crystal & case & method & remark & shortest bond from adsorbate Ru to surface Pd [Å] \\
\hline
Ru(EtCp)2 on bare Pd(111) & coverage 0.95 per nm², intact & rev-vdW-DF2 & partly dissociated, with a bond stretched by over 18% & 2.52 \\